DFT results

| Compound | Symmetry | System | Theory | Sb isomer shift relative to InSb [mm/s] | Sb quadrupole coupling constant [mm/s] | Electric field gradient V_zz at Sb [×10²¹ V/m²] | (V_xx − V_yy)/V_zz at the Sb site |
|---|---|---|---|---|---|---|---|
| CeSbN | P4/nmm | 121Sb Mössbauer spectrum | r²SCAN | -1.70 | 14.19 | -32.4 | 0.00 |
| Ti₅Ga₂Sb | I4/mcm | 121Sb Mössbauer effect | r²SCAN | 2.43 | -1.67 | 3.81 | 0.17 |
| Pd₂Pt₉Sb | P4/mmm | 121Sb Mössbauer effect | r²SCAN | 1.24 | 0.98 | -2.23 | 0.00 |
| Zr5Si2Sb | I4/mcm | 121Sb Mössbauer spectrum | r²SCAN | 2.33 | -3.07 | 7.00 | 0.00 |
| Tl₂FeSbF₆ | P2₁/m | 121Sb Mössbauer effect | r²SCAN+rVV10 | -8.33 | 30.35 | -69.2 | 0.04 |
| Sr₂FeSbO₆ | I4/m | 121Sb Mössbauer effect | r²SCAN | 8.14 | -0.36 | 0.82 | 0.00 |
| CuSb | P63/mmc | 121Sb Mössbauer spectrum | r²SCAN | -1.76 | -3.36 | 7.66 | 0.00 |
| NdNi₂Sb₂ | I4/mmm | 121Sb Mössbauer effect | r²SCAN | 1.79 | -9.08 | 20.7 | 0.00 |
| CsCdSbS₃ | P2₁/m | 121Sb Mössbauer effect | r²SCAN+rVV10 | -6.93 | 9.71 | -22.1 | 0.05 |
| La4GaSb | C2/c | 121Sb Mössbauer spectrum | r²SCAN | 1.32 | -2.90 | 6.62 | 0.02 |
| Y₆SbP₃Se₂ | C2/m | 121Sb Mössbauer effect | r²SCAN | 1.54 | -0.60 | 1.37 | 0.03 |
| Pd₅AgSb | P4/mmm | 121Sb Mössbauer effect | r²SCAN | 1.73 | 2.23 | -5.08 | 0.00 |